Calculations on the reaction SiCl4 → SiCl3* + Cl* on amorphous HfO2 with 6.7 OH per nm² (1.19 nm² cell) with r2SCAN+rVV10 (remark: one patch of a glass that a learned potential made) yield a Bader charge of the reacting Hf atom at the transition state of 2.72 e, a Bader charge of the reacting O atom at the transition state of -1.42 e, a Bader charge of the reacting Si atom at the transition state of 3.12 e and a Bader charge of the reacting Cl atom at the transition state of -0.75 e.